Computed values

1. ZrCuSn (Pnma, no. 62): DFT (r2SCAN) states at the Fermi level per eV per atom of its element (Zr 4d) 0.86, states at the Fermi level per eV per atom of its element (Cu 3d) 0.082, states at the Fermi level per eV per atom of its element (Sn 5s) 0.006, states at the Fermi level per eV per atom of its element (Sn 5p) 0.10
2. ZrIrCu2 (I4/mmm, no. 139): DFT (r2SCAN) states at the Fermi level per eV per atom of its element (Zr 4d) 0.44, states at the Fermi level per eV per atom of its element (Ir 5d) 0.20, states at the Fermi level per eV per atom of its element (Cu 3d) 0.084
3. antiperovskite Nd3InC: DFT (r2SCAN) states at the Fermi level per eV per atom of its element (Nd 5d) 0.25, states at the Fermi level per eV per atom of its element (In 5s) 0.004, states at the Fermi level per eV per atom of its element (In 5p) 0.30, states at the Fermi level per eV per atom of its element (C 2p) 0.35
4. BaPt2Ga5 (Immm, no. 71): DFT (r2SCAN) states at the Fermi level per eV per atom of its element (Ba 5d) 0.23, states at the Fermi level per eV per atom of its element (Pt 5d) 0.18, states at the Fermi level per eV per atom of its element (Ga 4s) 0.046, states at the Fermi level per eV per atom of its element (Ga 4p) 0.23